Simulation summary

Ag3Cu3Sn2 (Pmm2), sheared by +0.75% between the [010] and [100] axes by DFT (PBE) => mean distance to the nearest neighbour 2.794 Å, shortest distance from Cu to its first shell of neighbours 2.716 Å, longest distance from Cu to its first shell of neighbours 3.221 Å